DFT results

BaIn₂Ge₂ (No. 139) by r²SCAN -> reflectance (450 nm) 52 %, reflectance (550 nm) 52 %, reflectance (633 nm) 52 %, reflectance (650 nm) 51 %
Ba₂PaZrO₆ (No. 123) by r²SCAN -> reflectance (450 nm) 12 %, reflectance (550 nm) 11 %, reflectance (633 nm) 10 %, reflectance (650 nm) 10 %
La₂Zn₅Al₃ (No. 115) by r²SCAN -> reflectance (450 nm) 58 %, reflectance (550 nm) 60 %, reflectance (633 nm) 57 %, reflectance (650 nm) 57 %
Sc3HfRh4 (R-3m) by r²SCAN -> reflectance (450 nm) 31 %, reflectance (550 nm) 38 %, reflectance (633 nm) 52 %, reflectance (650 nm) 54 %
YHfCo₄ (No. 216) by r²SCAN -> reflectance (450 nm) 60 %, reflectance (550 nm) 61 %, reflectance (633 nm) 62 %, reflectance (650 nm) 61 %
Hf₂ZnAl₃ (No. 166) by r²SCAN -> reflectance (450 nm) 55 %, reflectance (550 nm) 58 %, reflectance (633 nm) 55 %, reflectance (650 nm) 54 %
Pr₂Rh₃Si (No. 166) by r²SCAN -> reflectance (450 nm) 53 %, reflectance (550 nm) 56 %, reflectance (633 nm) 58 %, reflectance (650 nm) 57 %
TiWAs4 (Cm) by r²SCAN -> reflectance (450 nm) 50 %, reflectance (550 nm) 49 %, reflectance (633 nm) 51 %, reflectance (650 nm) 51 %
Sc₂RuZn₂ (No. 139) by r²SCAN -> reflectance (450 nm) 53 %, reflectance (550 nm) 61 %, reflectance (633 nm) 61 %, reflectance (650 nm) 61 %
La15Mg4Al (P4/mmm) by r²SCAN -> reflectance (450 nm) 69 %, reflectance (550 nm) 72 %, reflectance (633 nm) 69 %, reflectance (650 nm) 69 %
LiCaGe₂ (No. 62) by r²SCAN -> reflectance (450 nm) 42 %, reflectance (550 nm) 37 %, reflectance (633 nm) 33 %, reflectance (650 nm) 33 %
La₅Bi₄Se (No. 71) by r2SCAN+rVV10 -> reflectance (450 nm) 37 %, reflectance (550 nm) 37 %, reflectance (633 nm) 36 %, reflectance (650 nm) 36 %
TaNbW (No. 42) by r²SCAN -> reflectance (450 nm) 52 %, reflectance (550 nm) 54 %, reflectance (633 nm) 56 %, reflectance (650 nm) 56 %
CaMg₂Al (No. 63) by r²SCAN -> reflectance (450 nm) 71 %, reflectance (550 nm) 74 %, reflectance (633 nm) 71 %, reflectance (650 nm) 71 %
Ag₇Au₂ (No. 162) by r²SCAN -> reflectance (450 nm) 74 %, reflectance (550 nm) 94 %, reflectance (633 nm) 95 %, reflectance (650 nm) 95 %
FePd2 (I4/mmm) by r²SCAN -> reflectance (450 nm) 61 %, reflectance (550 nm) 61 %, reflectance (633 nm) 58 %, reflectance (650 nm) 58 %